formula & functional & remark & thermochemical threshold E$_{th}$(0 K) [eV] \\
\hline
gas-phase ion-pair formation e⁻ + MnCp(CO)2(OH2) → MnCp(CO)2⁻ + H2O⁺ + e⁻ & r²SCAN-D4//ωB97X-D3(BJ) & not checked against measurements; the double hybrid and the other functionals disagree & 11.46 \\